Simulation summary

- CoRaO6At (P312, #149), neutral Cu at an interstitial site (Cu_i), 27 atoms per supercell, pure elements as reference: r²SCAN (remark: doubtful) formation energy E_f 2.21 eV
- YSr4Te5 (I4/m, #87): PET-OMAD-S (machine-learned potential) incompressibility 38 GPa
- YLa2Mg (P4mm, #99), Ta atom occupying an Y lattice site (Ta_Y), sublattice concentration 1/8: r²SCAN unit cell dimension a 3.716 angstrom, c 9.227 angstrom, mean distance between the dopant and its 12 nearest neighbours 3.376 angstrom, ΔV/V (per-atom volumes) -2.886 %
- ordered Hg0.4Zn0.1Cd0.5S0.6Te0.4 (Cm, #8): r²SCAN+SOC (remark: doubtful: it includes the strain energy of another functional's geometry) ΔH_mix relative to Hg2Cd3S3Te2 (R3m) and Hg2Zn3S3Te2 (R3m) -10.54 meV atom⁻¹
- SnAsTe3 (P21/m): PBEsol volume per atom 30.3 Å³/atom
- Al2Ni2Se5 (P-3m1, #164), nanosheet, 2-layer-thick film: HSE06 (remark: not the ground state; doubtful) WF 3.89 eV
- NbHfCN (P3m1, #156): PBEsol (remark: without LO-TO splitting) highest Γ-point phonon frequency 720 1/cm
- ordered Hf0.25Zr0.125Ti0.625N (R3m, #160), Cr atom occupying a Ti lattice site (Cr_Ti) (site 4 of 5), dopant: Cr, 6.67%: HSEsol cell spin magnetic moment 2.765 μB, highest spin magnetic moment among all atomic sites 2.413 μB
- TaTe4 (Cccm), Co substituting for Ta, 1 in 8: MACE-MPA-0 (machine-learned potential) (remark: doubtful) energy of substitution 2.43 eV
- Co2CuSrF8 (Cmmm, #65): PBEsol volume per atom 13.2 Å³/atom
- SnAuPd3 (001) (C2/c, #15), 4.6 Å thick layer: vdW-DF-cx near-Fermi-level density of states (DOS, window half-width ≈ 0.2 eV) 0.392 states/eV per atom
- AgCu2I2Br2 (Cmm2): PBEsol calculated band gap E_g 0.00 eV
- ScZr4Zn5 (P4/mmm), neutral Zn vacancy (site 3 of 3), 40-atom cell: r²SCAN+SOC near-Fermi-level density of states (DOS, window half-width ≈ 0.4 eV) 0.677 states/eV per atom
- Fe3RuZn12 (Amm2): PBEsol (remark: not the ground state) near-Fermi-level density of states (DOS, window half-width ≈ 0.4 eV) 0.471 states/eV per atom, spin polarization near E_F -34.36 %, highest spin magnetic moment among all atomic sites 1.898 μB, ΔH_mix relative to RuZn3 (I4/mmm) and FeZn3 (I4/mmm) -5.458 meV atom⁻¹
- AgBSe2, (110) slab, approximately 8 Å thick, indexed in the unit cell of the ordered structure: HSE06 calculated minimum direct energy gap 2.495 eV
- Ga5Mn2 (100) (P4/mbm, #127), 13.0 Å thick layer: SevenNet-l3i5 (machine-learned potential) specific surface energy 0.74 J m-2